Simulation summary

Formula; Symmetry; Case; Method; Remark; Result
TiN; #225; open-type step running in the [11-2] direction on the (111) facet with nitrogen termination, single-layer step from (7 11 9) vicinal with 13.4 Å wide terraces, unreconstructed, termination with the second-lowest edge energy (PBEsol, μ at midpoint of elemental limits), least-coordinated atom N, CN 2, stoichiometric, ⟨N, CN = 3⟩ averaged (r ≤ 2.53 Å); DFT (PBEsol); -; "outward displacement from the bulk site (normal to the vicinal surface) -0.20 Å; mean change in its bond lengths from the bulk -9.8 %"
SrO; #225; (210) face, 16.2 Å slab model cleaved across an interlayer gap of 1.15 Å, relaxed with (1×1) periodicity, each face ending in Sr and O, O atom 1.21 Å deeper than the atom nearest the vacuum; DFT (r2SCAN); may depend on the slab's thickness; "outward displacement from the bulk site -0.12 Å; lateral displacement from the bulk site 0.09 Å; Bader charge -1.51 e; shortest O-Sr distance 2.351 Å"